First-principles data

According to SevenNet-l3i5 (machine-learned potential), SrGaF₅ in C2/c has a ΔEf of -3.25 eV/atom. According to PBEsol+D3, Na₄TlI₅ in Immm (remark: doubtful: it includes the strain energy of another functional's geometry) has a ΔEf of -1.48 eV/atom.